{"formula": "Mg4ON2", "sg": "Fd-3m", "xc": "DFT-HSE06", "computed least direct gap [eV]": 1.40}
{"formula": "CsSc9Te12", "sg": "Cm", "xc": "r²SCAN+rVV10", "volume [Å³ per atom]": 32.8}
{"formula": "HfBe2", "sg": "P6/mmm", "xc": "r²SCAN+rVV10", "volume [Å³ per atom]": 13.0}
{"formula": "KMgAs(001) surface", "sg": "P4/nmm", "xc": "r²SCAN+rVV10", "semilocal ionisation energy [eV]": 2.17, "semilocal electron affinity [eV]": 0.39}